Calculated properties

the elementary step Rh(hfac)(CO)2* → Rh(CF3C(O)CC(CF3)O)(CO)2* + H* on Si-precovered Rh(111) (10.2 Si/nm²) (1.57 nm² cell, hfac: hexafluoroacetylacetonate) was studied in harmonic transition-state theory on r2SCAN+rVV10//rev-vdW-DF2 (remark: the same calculation in rev-vdW-DF2 missed its lab check on clean surfaces' barriers; the surface itself rearranges; the barrier may be too high, as the path starts above the reactants' lowest state; the slab's lower magnetic state isn't used; may be too fast, as any rise to the separated fragments isn't counted), where its log10 of the forward rate coefficient in s⁻¹ at 200 °C equals 6.6, its log10 of the forward rate coefficient in s⁻¹ at 300 °C equals 7.7 and its log10 of the forward rate coefficient in s⁻¹ at 400 °C equals 8.5. Within harmonic transition-state theory on r2SCAN+rVV10//rev-vdW-DF2, the reaction Ru(EtCp)(dmpd)* → Ru(CH3C(CH)CHC(CH2)CH3)(EtCp)* + H* on Ru(10-15) precovered with 1.2 (EtCp) per nm² (1.69 nm² cell, dmpd: 2,4-dimethylpentadienyl) (remark: the same calculation in rev-vdW-DF2 missed its lab check on clean surfaces' barriers; may be too fast, as any rise to the separated fragments isn't counted) is found to have a log10 of the forward rate coefficient in s⁻¹ at 200 °C of 9.5, a log10 of the forward rate coefficient in s⁻¹ at 300 °C of 10.1, a log10 of the forward rate coefficient in s⁻¹ at 400 °C of 10.5 and a log10(s_r) at 300 °C, with s_r the reactive sticking coefficient without blocking by the layer of 0.0.